Computed values

Crystal; Case; Theory; Remark; Result
oxygen-deficient m-HfO2, S.G. P21/c, 1.56% of the oxygen sublattice vacant without charge compensation; clamping: polar-phase (111) plane at 0% biaxial strain, orientation: lowest in energy for this phase, cell: Hf32O63; HSE06 on r2SCAN+rVV10 geometries; "not checked against measurements; the monoclinic phase is strongly distorted"; calculated E_gap (counting any defect levels) 2.8 eV
tetragonal (P42/nmc) ZrO2 with Ce on 25% of the cation sites; stress-free, one quasi-random Zr24Ce8O64 cell; HSE06; not checked against measurements; calculated E_gap (counting any defect levels) 4.0 eV
P42/nmc-phase HfO2 whose cation sites are 12.5% V and whose anion sites are 6.25% N; stress-free, Hf28V4O60N4 SQS supercell, one configuration; r2SCAN+rVV10; "not checked against measurements; the tetragonal cell is distorted, and is tetragonal only on average"; calculated E_gap (counting any defect levels) 2.5 eV
a 5-layer stack of MoS2 in AbA BcB AbA BcB CaC stacking; sites lettered from the bottom, anions in capitals; HSE06 on r2SCAN+rVV10 geometries; not checked against measurements; calculated E_gap 1.5 eV